DFT results

Compound & Symmetry & Method & Result \\
\hline
BiSeI & Cmc2_1 & r2SCAN+rVV10 & frequency of the softest optical mode at the Brillouin-zone center -9 cm-1; maximum phonon frequency ω_max at Γ (with NAC) 193 cm-1 \\
NaMgPO4 & Pca2_1 & r2SCAN+rVV10 & frequency of the softest optical mode at the Brillouin-zone center 39 cm-1; maximum phonon frequency ω_max at Γ (with NAC) 1144 cm-1 \\
PbBrCl & P4/nmm & r2SCAN+rVV10 & frequency of the softest optical mode at the Brillouin-zone center 27 cm-1; maximum phonon frequency ω_max at Γ (with NAC) 198 cm-1; lowest principal value of static εr 30.29 \\
lithium magnesium silicide (Li2MgSi) & P6_3mc & DFT-LDA & frequency of the softest optical mode at the Brillouin-zone center 119 cm-1; highest Γ-point phonon frequency without LO–TO splitting 449 cm-1; RMS phonon frequency 291 cm-1 \\
LiC2H & P2_1/m & r2SCAN+rVV10 & frequency of the softest optical mode at the Brillouin-zone center -101 cm-1; maximum phonon frequency ω_max at Γ (with NAC) 3392 cm-1 \\
Tl2Pb(SeO4)2 & R-3m & r2SCAN+rVV10 & frequency of the softest optical mode at the Brillouin-zone center -26 cm-1; maximum phonon frequency ω_max at Γ (with NAC) 901 cm-1 \\
Pb2CdO2I2 & C2/m & r2SCAN+rVV10 & frequency of the softest optical mode at the Brillouin-zone center 49 cm-1; maximum phonon frequency ω_max at Γ (with NAC) 465 cm-1; lowest principal value of static εr 9.19 \\
LiAsTe2 & Cc & r2SCAN+rVV10 & frequency of the softest optical mode at the Brillouin-zone center 48 cm-1; maximum phonon frequency ω_max at Γ (with NAC) 239 cm-1 \\